Simulation summary

Q: What does GGA-PBEsol give for the (110) surface of HfTi3C2N2 (P4mm) (4.4 Å film)?
A: The surface energy is 1.7 J/m².

Task: estimate the DFT-LDA result for a NbNi<sub>2</sub>(110) slab (Cmcm) (7.7 Å thick film) (remark: doubtful: it includes the strain energy of another functional's geometry).
Answer: surface energy 2.8 J/m²

Q: What does WC give for a Mg<sub>5</sub>Hf<sub>3</sub>(110) slab (P4/mmm) (11.0 Å thick film) (remark: doubtful: it includes the strain energy of another functional's geometry)?
A: The surface energy is 1.3 J/m².

Task: estimate the HSE result for the (101) surface of Sc4ZrN4 (I4/m) (11.4 Å film) (remark: doubtful: it includes the strain energy of another functional's geometry).
Answer: surface energy 1.9 J/m²

Q: What does PET-MAD-S 1.6 (machine-learned potential) give for a K<sub>2</sub>Na<sub>2</sub>HgAs<sub>2</sub>(11-20) slab (R-3m) (10.6 Å thick film)?
A: The surface energy is 0.3 J/m².

Q: What does GGA-PBEsol give for a MgZn<sub>2</sub>SSe<sub>2</sub>(010) slab (Imm2) (10.0 Å thick film)?
A: The surface energy is 0.5 J/m².

Q: What does GGA-PBEsol give for a Fe<sub>3</sub>Sn(10-10) slab (P6<sub>3</sub>/mmc) (4.6 Å thick film)?
A: The surface energy is 1.4 J/m².

Q: What does rVV10 give for the (110) surface of CaNbRh2 (P4/mmm) (4.4 Å film)?
A: The surface energy is 1.4 J/m².

Q: What does EAM (force field) give for a NiAgCu<sub>4</sub>Al<sub>2</sub>(11-20) slab (R3m) (6.2 Å thick film)?
A: The surface energy is 1.3 J/m².

Q: What does PET-OMat-S (machine-learned potential) give for the (010) surface of LuWO4 (P2/c) (16.4 Å film)?
A: The surface energy is 0.7 J/m².

Task: estimate the GGA-PBEsol result for a TiRu<sub>2</sub>Pt<sub>2</sub>Al<sub>3</sub>(110) slab (P4mm) (10.9 Å thick film).
Answer: surface energy 1.9 J/m²

Q: What does r²SCAN give for the (110) surface of Ti4Mo (I4/m) (10.1 Å film)?
A: The surface energy is 1.8 J/m².

Task: estimate the GGA-PBEsol result for an IrCoGe<sub>2</sub>(110) slab (P4/mmm) (4.1 Å thick film).
Answer: surface energy 1.1 J/m²

Q: What does r²SCAN give for an Ag<sub>2</sub>NiGaF<sub>8</sub>(010) slab (Cmmm) (11.1 Å thick film)?
A: The surface energy is 0.2 J/m².

Task: estimate the HSE result for a Nb<sub>5</sub>Ru<sub>6</sub>Pd(001) slab (Immm) (12.7 Å thick film) (remark: doubtful: it includes the strain energy of another functional's geometry).
Answer: surface energy 2.8 J/m²

Task: estimate the r²SCAN result for a Hf<sub>5</sub>N<sub>4</sub>(10-11) slab (R-3m) (8.2 Å thick film) (remark: doubtful: the cells may differ in a second way, such as a distortion that only some of them made, so their differences needn't come from the stated change).
Answer: surface energy 2.1 J/m²